Computed values

compound & space group & system & functional & computed band gap [eV] \\
\hline
HfTaInAl & P4mm & - & HSEsol & 0.00 \\
Pb2PtCaO6 & #65 & [100] axis strained uniaxially by +4.5% & MS-B86bl & 0.00 \\
AlWTaTi & #47 & - & HSE06 & 0.00 \\
CaSr3S3O & #38 & - & PBEsol & 2.45 \\
GaInPSb & #156 & biaxially strained by -1% in the (0001) plane & LDA (VWN) & 0.00 \\
Ga2CuLiSe4 & #121 & uniaxially strained by +1% along [100], zero transverse strain & AM05 & 0.51 \\
VCuGa2 & P4/mmm & - & r2SCAN & 0.00 \\
TiCu2Ag2Te4 & #121 & - & PBE0 & 2.33 \\
KCsSe & #216 & cell parameters taken from CsKS & r2SCAN & 2.38 \\
PdIr2Ge3 & #123 & - & HSE06 & 0.00 \\
SnHfO4 & #65 & -4.5% biaxial strain in (001), no Poisson relaxation & AM05 & 3.00 \\
Zr5HfN6 & #187 & - & HSE06 & 0.00 \\
Sc3CPb & Pm-3m & on the lattice of Sc3BPb & WC & 0.00 \\
SnSi3 & #164 & P = 6 GPa & SCAN0 & 1.12 \\
Ga7NP3Sb3 & #160 & cell parameters taken from Ga7NP3As3 & HSE06 & 0.00 \\
BaGeAs2O8 & C2/m & - & HSE06 & 5.09 \\